Simulation summary

Formula; System; Theory; Remark; Outward kinetic energy left to the AlCl3 once it has escaped (estimated after a recoil of 9.496 eV) [eV]
α-Al2O3(0001), initially bare, with O replaced by 2 Cl at 2.9 per nm²; recoil ejection of AlCl from the surface, kick along the outward normal to the group fragment of 1 Al and 1 Cl as a whole, which has 2 Al-O and 2 Al-Cl bonds to the surface and whose Al lies 1.64 Å below the highest atom, 1.37 nm² cell at 0 K; r2SCAN molecular dynamics; "not checked against measurements; may be off, as the trajectory didn't conserve energy well"; 0.22